Crystal & System & Method & Remark & Result \\
\hline
free-standing (101) slab of polar orthorhombic (Pca21) ZrO2 with 8 cation layers & polar axis [001], (1×2) surface cell of 74 Å² with 1 × (F⁻ adsorbed on the P+ surface, F substituted for O on the P− surface) & r2SCAN+rVV10 & not checked against measurements & bulk energy difference ΔE, parent phase minus monoclinic (P21/c) phase 34.8 meV per cation; vacuum level offset ΔE_vac (positive polar face minus negative polar face) -0.12 eV; ionisation energy minus that of the adsorbate-free film (taken from the bulk valence band edge, mean of both sides) 0.66 eV \\
free-standing (011) slab of polar orthorhombic (Pca21) HfO2 with 8 cation layers & polar axis along c, 2 H2O adsorbed on each surface per 37 Å² cell & one-shot HSE06 on r2SCAN+rVV10 orbitals and geometries & not checked against measurements & bulk energy difference ΔE, parent phase minus monoclinic (P21/c) phase 71.9 meV per cation \\